First-principles data

* beta-HgS (F-43m), Hg vacancy: a hydrogen-like model (on r2SCAN+rVV10's band mass) (remark: a hydrogen-like estimate) donor ionisation energy EC − ED calculated with HSE06 0.00 eV, HSE06 trap depth of the deepest defect level, relative to the nearest band edge 0.01 eV